harmonic transition-state theory on RPBE//rev-vdW-DF2 run on Al(CH3)3* → Al(CH3)2* + CH3* on Mo(110) precovered with 7.1 F atoms/nm², slab cell with a surface area of 1.12 nm² (remark: the layer rearranges into a higher form than its reference, and a lower one may exist; no saddle, as the path falls straight to the products; may be too fast, as any rise to the separated fragments isn't counted) finished: log10 of the reaction probability per collision from the gas (300 °C, if the layer doesn't block it) = -9.0
harmonic transition-state theory on r2SCAN+rVV10//rev-vdW-DF2 run on reaction Ru(C6H6)(chd)* → Ru(cyclo[CH2CHCHCHCHCH])(C6H6)* + H* on Ru(0001) precovered with 7.5 NH per nm², 1.59 nm² cell, chd: 1,3-cyclohexadiene (remark: the same calculation in rev-vdW-DF2 missed its lab check on clean surfaces' barriers; any barrier to entering the layer is left out; may be too fast, as any rise to the separated fragments isn't counted) finished: log10 of the reaction probability per collision from the gas (300 °C, if the layer doesn't block it) = -1.9
harmonic transition-state theory on r2SCAN+rVV10//rev-vdW-DF2 run on HCHO* → CH2* + O* on Ir(111) precovered with 13.6 F/nm², slab cell with a surface area of 1.03 nm² (remark: the same calculation in rev-vdW-DF2 missed its lab check on clean surfaces' barriers; the barrier may be too high, as the path starts above the reactants' lowest state; any barrier to entering the layer is left out) finished: log10 of the reaction probability per collision from the gas (300 °C, if the layer doesn't block it) = -1.3
harmonic transition-state theory on r2SCAN+rVV10//rev-vdW-DF2 run on reaction Rh(C2H4)2(Cp)* → Rh(cyclo[CCHCHCHCH])(C2H4)2* + H* on Rh(111) precovered with 1.9 (Cp) per nm², slab cell with a surface area of 1.57 nm² (remark: the same calculation in rev-vdW-DF2 missed its lab check on clean surfaces' barriers; any barrier to entering the layer is left out; the slab's lower magnetic state isn't used; may be too fast, as any rise to the separated fragments isn't counted) finished: log10 of the reaction probability per collision from the gas (300 °C, if the layer doesn't block it) = 0.0